Calculated properties

Calculations on C diffusion along the Σ9 (111)/(-1-15)[1-10] asymmetric tilt grain boundary in fcc Cu with GGA-PBEsol (remark: the same calculation in r2SCAN missed its lab check; metastable, as the host can rebuild around the defect) yield a relative energy of interstitial C, referenced to the most stable C state there of 0.00 eV.